Q: What does HSE06 give for an added B atom (bonded to 2 Si at 1.94 to 1.97 Å and 1 Ge at 2.07 Å; 1.1 Å into the Si0.5Ge0.5 from the interface) at a Si dangling bond (backed by two Si and one Ge, a centre of the Pb family) with B in place of the Si (charge -1; spin moment 1 μB; 1.1 Å into the Si0.5Ge0.5 from the interface) in a stack of SiO2 on Si0.5Ge0.5(001) strained to Si (remark: one small model of the interface; the alloy is an ordered stand-in)?
A: The intrinsic-atomic-orbital (IAO) charge of B (ground state) is -0.78 e.